Computed values

crystal; space group; case; functional; remark; result
In2Al3Sb5; I-4m2, No. 119; (100) surface plane, thickness t = 4.5 Å; DFT-PBEsol; -; electron affinity 3.9 eV
NaBeP; P63/mmc, No. 194; (11-20) surface plane, thickness t = 9.2 Å; DFT-HSE06; -; "mean distance to the nearest neighbour 2.298 Å; distance between the film's outermost nuclei 7.759 Å; shortest distance between two atoms 1.953 Å"
SrPd4Si4; I4/m; (101) surface, 8.0 Å film; r2SCAN+rVV10; -; work function 4.5 eV
Fe2Co3Ni2; C2/m; -; PBEsol+DMFT; -; theoretical band gap 0.0 eV
Ca2RhPt3; R-3m, No. 166; neutral C interstitial, relative to the pure elements, supercell of 24 atoms; DFT-HSE06; doubtful: it includes the strain energy of another functional's geometry; defect formation energy 2.5 eV
Ru3PtGeSi3; P4mm, No. 99; (110) surface plane, thickness t = 4.2 Å; DFT-r2SCAN; -; "mean distance to the nearest neighbour 2.454 Å; distance between the film's outermost nuclei 2.290 Å; shortest distance between two atoms 2.398 Å"
Ca2TiPb3O10; P-1; -; LDA+U; -; hole mass (harmonic mean over directions) 2.490 m_e
H2MnP2O7; C2/c, No. 15; substitutional Ge impurity at the P site, sublattice concentration 1/8; DFT-r2SCAN; -; "theoretical widest gap near the Fermi level 2.167 eV; theoretical gap between filled and empty levels 0.148 eV"